Computed values

DFT-r2SCAN predicts that SrRhPtGe2 (strontium rhodium platinum germanide) (space group P4/nmm) has a shortest Rh–Ge distance of 2.49 Å, a shortest Pt–Ge distance of 2.53 Å and a shortest Sr–Pt distance of 3.29 Å.

r2SCAN+rVV10 gives TlMgSbI6 (space group P312) a shortest Mg–I distance of 2.92 Å, a shortest Sb–I distance of 3.03 Å and a shortest Tl–I distance of 3.42 Å.

DFT-r2SCAN gives intermetallic CaY2In2 (space group P4/mbm) a nearest-neighbour In–In distance of 3.00 Å, a shortest Y–In distance of 3.17 Å and a shortest Ca–In distance of 3.35 Å.

r2SCAN+rVV10 gives Ba2Au3Bi5 (space group Ibam) a shortest Au–Bi distance of 2.78 Å and a shortest Ba–Au distance of 3.63 Å.

DFT-r2SCAN predicts that VRuP (vanadium ruthenium phosphide) (space group P-62m) has a shortest Ru–P distance of 2.32 Å and a shortest V–P distance of 2.51 Å.

DFT-r2SCAN predicts that intermetallic BaAgIn (space group C2/m) has a shortest Ag–In distance of 2.92 Å and a shortest Ba–Ag distance of 3.45 Å.

DFT-r2SCAN gives beta-LaYbS3 a shortest Yb–S distance of 2.62 Å and a shortest La–S distance of 2.85 Å.

DFT-r2SCAN gives TiMn2As4 (titanium manganese arsenide) (space group C2/m) a shortest Mn–As distance of 2.46 Å and a shortest Ti–As distance of 2.57 Å.